{"compound": "zinc-blende CdS", "space_group": "F-43m", "system": "+2% uniaxial strain along [001]", "method": "PBEsol", "lowest q = 0 optical phonon frequency ν_opt (minus sign if imaginary) [1/cm]": 229.2, "mean phonon thermal conductivity κph at a temperature of 300 K [W m-1 K-1]": 15.78, "phonon thermal conductivity κph in the plane normal to c at 300 K [W m-1 K-1]": 15.56, "κL,c(300 K) [W m-1 K-1]": 16.23, "mean phonon thermal conductivity κph at 300 K, excluding phonon-isotope scattering [W m-1 K-1]": 16.62, "measured": "CdS (phase not stated): thermal conductivity 20 W/(m K) (along c, 300 K, impurities at least 1e16 cm-3); unstrained CdS (P63mc): thermal conductivity 20 W/(m K) (300 K, approximate); unstrained CdS (greenockite, P63mc): thermal conductivity 14 W/(m K) (in the basal plane)"}
{"compound": "AuBa2P", "space_group": "R3m", "method": "PET-OMAD-S (machine-learned potential)", "lowest q = 0 optical phonon frequency ν_opt (minus sign if imaginary) [1/cm]": 52.64}